Simulation summary

Task: estimate the HSE result for the (110) face of Ca5Sn2As6 (Pbam) (outermost layer Ca, subsurface As, Ca and SnAs2, from the bulk band edges).
Answer: electron affinity 1.5 eV

Task: estimate the HSE result for the (110) face of CuNiCr2O8 (C2/m) (outermost layer O, subsurface Cr and 3 O, from the bulk band edges).
Answer: electron affinity 7.0 eV

Q: What does r2SCAN+rVV10 give for the (001) face of C12H12HoNaO12 (C2221) (outermost layer 2 H (out of CH2), subsurface O, O, O, C (out of CH2) and H, from the bulk band edges) (remark: 4f levels left out)?
A: The electron affinity is 3.4 eV.

Q: What does HSE give for the (100) face of CsVO2(SeO3) (P21) (outermost layer O, subsurface O and Se, from the bulk band edges)?
A: The electron affinity is 3.1 eV.

Task: estimate the HSE result for the (011) face of C10H12FeN6O2PdS4 (P-1) (outermost layer C, subsurface H, from the bulk band edges).
Answer: electron affinity 4.0 eV

Task: estimate the HSE result for the (110) face of Al2Te2Se (Imm2) (outermost layer Te, subsurface Al, from the bulk band edges).
Answer: electron affinity 3.6 eV

Task: estimate the HSE result for the (111) face of C10H13O11Pr (P-1) (outermost layer H, subsurface H2O, from the bulk band edges) (remark: 4f levels left out).
Answer: electron affinity 2.8 eV

Q: What does HSE give for the (010) surface of CsBiGeS4 (P21/c) (ending in half a plane of S over half a plane of S, S, Bi, Ge, Cs2S2, Ge, Bi, S and 2 S, from the bulk band edges)?
A: The electron affinity is 3.8 eV.

Q: What does r²SCAN give for the (02-1) face of CuZn3InS5 (P1) (outermost layer CuZn3InS4, subsurface S, from the bulk band edges)?
A: The electron affinity is 4.2 eV.

Task: estimate the HSE result for the (0001) face of yttrium oxide carbodiimide (Y2O2(CN2)) (P63/mmc) (outermost layer O, subsurface Y, from the bulk band edges).
Answer: electron affinity 1.6 eV

Q: What does r2SCAN+rVV10 give for the (110) face of Bi3GaS6 (Cmc21) (outermost layer S, subsurface Bi, from the bulk band edges)?
A: The electron affinity is 4.4 eV.

Q: What does r²SCAN give for the (100) surface of ZnCr2Se4 (Fd-3m) (ending in half a plane of Zn over 2 Se, from the bulk band edges)?
A: The electron affinity is 5.2 eV.

Q: What does HSE give for the (001) surface of Y4MgV3O12 (P-1) (ending in 0.5 O (out of 2 O) over Y2O2, 2 O and 2 V, from the bulk band edges)?
A: The electron affinity is 2.9 eV.

Task: estimate the HSE result for the (110) face of bismuth orthoniobate (BiNbO4) (Cmc21) (outermost layer O, subsurface Bi, O and O, from the bulk band edges).
Answer: electron affinity 3.5 eV

Task: estimate the HSE result for the (011) face of LaY7O12 (I212121) (outermost layer Y, subsurface O, from the bulk band edges).
Answer: electron affinity 0.3 eV

Task: estimate the r2SCAN+U result for the (10-10) face of SrCaVF6 (P-31c) (outermost layer VF2 (out of CaVF2), subsurface 2 F, Ca (out of CaVF2) and 2 F, from the bulk band edges).
Answer: electron affinity 0.9 eV

Q: What does r²SCAN give for the (01-12) surface of Rb5InPb8 (R-3m) (ending in RbPb over Rb, from the bulk band edges)?
A: The electron affinity is 1.9 eV.

Q: What does HSE give for the (301) face of BiMg2VO6 (Pnma) (outermost layer a half-occupied layer of O, subsurface a half-occupied layer of O and Mg, from the bulk band edges)?
A: The electron affinity is 2.6 eV.

Q: What does HSE give for the (011) face of Ba3SiS5 (Pnma) (outermost layer S, subsurface Ba, from the bulk band edges)?
A: The electron affinity is 0.8 eV.

Q: What does HSE give for the (11-20) surface of BaSn3O4 (P-62c) (ending in BaO over Sn, from the bulk band edges)?
A: The electron affinity is 1.7 eV.

Q: What does HSE give for the (100) face of tetragonal palladium monosulfide (outermost layer Pd, subsurface 2 S, from the bulk band edges)?
A: The electron affinity is 5.8 eV.

Task: estimate the r²SCAN result for the (101) surface of Hg2SnSiP4 (I-4) (ending in half a plane of P over Hg, P and Sn, from the bulk band edges).
Answer: electron affinity 4.1 eV

Q: What does HSE give for the (111) surface of C12H24MgO2 (P-1) (ending in H (out of H6C3) over H, H2C (out of H8C5), H6C4 (out of H8C5), H, H5C3 (out of H6C3) and HO, from the bulk band edges)?
A: The electron affinity is -0.4 eV.

Q: What does HSE give for the (100) surface of Ba2HgS3 (Pnma) (ending in Ba over S, from the bulk band edges)?
A: The electron affinity is 2.7 eV.